With HISS, we obtain for N_O + H near the interface of amorphous Al2O3 on amorphous InGa3Zn2O8 (6.3 Å deep in a-InGa3Zn2O8, measured from interface 1) (remark: one site in one model; a metastable level in HSE06; the glass itself may hold the carrier; includes a wider rearrangement of the stack; the same calculation in HSE06 missed its lab check) a (+2/+1) charge transition level above the a-InGa3Zn2O8 VBM of 2.93 eV.
Calculations on oxygen interstitial close to the amorphous HfO2/amorphous InGa3Zn2O8 interface (site 0.1 Å deep on the a-HfO2 side of interface 2, coordination 1 Hf + 2 O for q = +2, 2 Hf + 1 In for q = -2) with r²SCAN (remark: one site in one model; one charge is only metastable; the glass itself may hold the carrier; the same calculation in HSE06 missed its lab check) yield a (+1/0) charge transition level above the a-InGa3Zn2O8 VBM of -0.23 eV.